Formula  Space group  Case  Functional  Remark  Result
clean W(110) surface  -  adsorbed product of the step InMe3 → InMe2* + Me*, adsorbate coverage of 0.88 per nm²  r²SCAN on r²SCAN+rVV10 geometries  the product may have lower forms  post-adsorption work function φ 4.46 eV
cubic RuAl  No. 221  Re randomly substituted for Al, concentration 6% on the aluminum sublattice, 2.8 per 100 sites overall  LDA on PBEsol geometries  -  density of states at the Fermi level 0.72 states/(eV atom)
amorphous In-Ga-Zn oxide (In:Ga:Zn = 2:3:1)  -  In atom (bonded to 5 O and 1 H; to 6 O without the defect; 2.13 Å from the defect) at an O vacancy holding one H (charge -1; as H on metal; the missing O was bonded to 2 In, 1 Ga and 1 Zn; nearest metals In at 2.1 Å, Zn at 2.1 Å, Ga at 2.3 Å, In at 2.9 Å and Ga at 3.4 Å)  DFT (r2SCAN)  such values missed their lab check, which had only other elements; a learned potential made the glass; it may ionize in a larger cell; metals trap two of the electrons, and in HSE06 such forms are almost never as stable as charge +1  ¹¹⁵In NMR quadrupolar coupling parameter C_Q 334 MHz; asymmetry ηQ of the quadrupole coupling tensor 0.66
C54-type TiSi2(001), clean and reconstructed, after I adsorption at 11.5 nm⁻²  -  removal of one surface atom as TiI4(g), 1.57 nm² supercell  rev-vdW-DF2//r²SCAN+rVV10  not checked against measurements; a rebuilt layer, which a real surface needn't reach; an upper bound  energy of removal at the most favourable site found, using surface ligands where any are needed 0.47 eV
amorphous HfO2 with 6.7 OH per nm²  -  Ta atom (bonded to 5 N, and to O of the surface) of intact adsorbed Ta(NMe2)5, coverage 0.84 per nm²  r²SCAN on r²SCAN+rVV10 geometries  one small patch, and a learned potential made the glass; a bond of the surface opens  net Bader charge of the tantalum atom in the ground state 2.67 e; q_Bader(Ta) with the core hole (hole charge included) 2.38 e; adsorbate's uptake of Bader electrons in response to core ionisation (overstates the charge transfer) 0.20
wurtzite ZnO  No. 186  indium-silver pair (In_{Zn}–Ag_{Zn}), charge +1, spin 1/2, about C1 symmetry, nucleus: O with 4 Zn at 1.97 to 2.01 Å, 3.06 Å from the atom with the most spin  r²SCAN on HSE06 geometries  -  e²qQ/h for ¹⁷O 0.67 MHz; integrated spin magnetization in the atom's Voronoi volume 0.015 electrons
otherwise adsorbate-free Ge(001)-(2×1)  -  reaction C3H7* → H* + C3H6(g) (β-hydride elimination; the group's β H atom goes to a surface Ge atom that is two bonds from its site) at the two atoms of one dimer (Ge-C3H7 and Ge-H), 2.56 nm² supercell  HSE06-D3(BJ)//r²SCAN+rVV10  not checked against measurements  reaction energy including product desorption 2.03 eV; reaction energy to the adsorbed products, before desorption 1.19 eV; desorption energy of the gaseous product 0.84 eV
the reaction Hf(N(CH3)2)CpN* + H* → HfCpN* + HN(CH3)2* on Hf/N-terminated HfN(100)  -  -  r²SCAN+rVV10//rev-vdW-DF2  this method puts whole depositions too far uphill  energy change of the surface reaction, each species adsorbed on its own 1.63 eV
the reaction Ru(Me-amd)2(CO)2(g) + 17/3 O3(g) → Ru(s) + 6 CO2(g) + 4 HCN(g) + 7 H2O(g)  -  Me-amd: N,N'-dimethylacetamidinate  CCSD(T) with measured sublimation enthalpies  -  ΔHr at 298 K -42.55 eV
amorphous Al2O3 (7.2 F nm⁻²)  -  ligand transfer F* + Al(C2H5)3 → C2H5* + AlF(C2H5)2, which hands C2H5 to a top Al atom (originally bonded to 2 O and 2 F), 1.11 nm² supercell  r²SCAN+rVV10  one patch of a glass that a learned potential made; the surface is metastable, as it has a lower form  length of the newly formed C-Al bond in the product 1.94 Å
Ga2O3 in the amorphous state  -  Ga atom (bonded to 4 O; 3.88 Å from the defect) at interstitial H (charge -1; as a hydroxyl; nearest metals Ga at 2.4 Å, Ga at 2.5 Å, Ga at 2.7 Å, Ga at 2.9 Å and Ga at 3.2 Å)  DFT (r2SCAN)  not checked against measurements; a learned potential made the glass; metals trap two of the electrons; includes a lasting rearrangement of the glass; without the cell's charged background, about 0.2 eV higher per unit of positive charge; with the core hole its sign may differ  initial-state gallium 1s core-electron binding energy minus its mean value in the film without defects 0.41 eV; defect-induced initial-state shift in the Ga 1s binding energy of the same atom -0.01 eV
the aqueous cleavage of the Si-N bond of Si(OH)3-NHSiF3 (a cluster model of silicon nitride) by OH⁻  -  3 further explicit waters, etchant at 1 mol/L, associative path  r²SCAN-D4/SMD//B3LYP-D4  this method missed its lab check; the change with temperature is unreliable; ωB97M-V's Si-N barriers are far below those from measured etch rates  log10(k_Eyring/s⁻¹) per bond at 80 °C with 1 mol/L etchant 3.4